DFT results

crystal  system  theory  remark  saddle-point energy with respect to the gaseous reactant [eV]
reaction Ru(Me-amd)2(CO)2* → Ru(Me-amd)2(CO)* + CO* on Ru(10-15) precovered with 1.8 Me-amd per nm²  1.69 nm² cell, Me-amd: N,N'-dimethylacetamidinate  RPBE//rev-vdW-DF2  any barrier to entering the layer is left out  1.70
formation of Mo(C<sub>6</sub>H<sub>6</sub>)(CO)<sub>2</sub>* and CO* from Mo(C<sub>6</sub>H<sub>6</sub>)(CO)<sub>3</sub>* on the (110) facet of Mo already carrying 9.1 CO* per nm²  1.75 nm² cell  rev-vdW-DF2  this method missed its lab check on clean surfaces' barriers; the barrier may be too high, as the path starts above the reactants' lowest state; any barrier to entering the layer is left out  -3.01